r2SCAN+rVV10 run on Pb₃ZrHf₂ (space group Cmmm, no. 65) finished: DOS near EF (about ±0.2 eV) = 0.376 states/eV per atom
AM05 run on pyrite-type GeN₂ finished: average electronic part of the relative permittivity = 7.179, directionally averaged long-wavelength refractive index = 2.679, optical anisotropy Δn (ne − no) = 0.000
HSE06 hybrid DFT run on PtCuY₂ (space group Fm3̄m, no. 225) finished: theoretical energy gap = 0.00 eV
PET-OMat-S (machine-learned potential) run on MAX-phase niobium germanium carbide, same cell size and shape as Nb₂AuC finished: lowest zone-center optical phonon frequency (negative if imaginary) = 66.09 cm⁻¹